Computed values

| Crystal | Space group | Case | Method | Remark | Result |
|---|---|---|---|---|---|
| tantalum niobium selenide (TaNbSe8) | P422 | - | DFT (PBE) | - | average DOS within approximately ±0.2 eV of the Fermi level 0.241 states/eV per atom |
| CrB-type NiB | - | (001) face, 5.9 Å thick film | DFT (PBE) | - | average DOS within approximately ±0.2 eV of the Fermi level 0.332 states/eV per atom |
| Si3C2Ge | I-4m2 | (100) face, 9.8 Å thick film | DFT (PBEsol) | - | average DOS within approximately ±0.2 eV of the Fermi level 0.135 states/eV per atom |
| S | Pm-3m | (001) face, 10.2 Å thick film | DFT (PBE) | doubtful: the cells may differ in a second way, such as a distortion that only some of them made, so their differences needn't come from the stated change | average DOS within approximately ±0.2 eV of the Fermi level 0.503 states/eV per atom |
| Ta-Re compound TaRe | Cmmm | (100) face, 11.0 Å thick film | DFT (LDA) | - | average DOS within approximately ±0.2 eV of the Fermi level 0.835 states/eV per atom |
| Au | - | (110) film, about 9 Å thick, with Ni for the outermost Au | DFT (PBEsol) | - | average DOS within approximately ±0.2 eV of the Fermi level 1.234 states/eV per atom; spin polarisation in the vicinity of the Fermi level -67.92 %; largest atomic spin magnetic moment 0.579 Bohr magnetons |
| Co-Al compound Co3Al8 | C2/m | (100) face, 12.1 Å thick film | DFT (r2SCAN) | - | average DOS within approximately ±0.2 eV of the Fermi level 0.339 states/eV per atom |
| Ir-Sn compound IrSn2 | Fm-3m | (110) face, 11.2 Å thick film | WC | doubtful | average DOS within approximately ±0.2 eV of the Fermi level 0.526 states/eV per atom |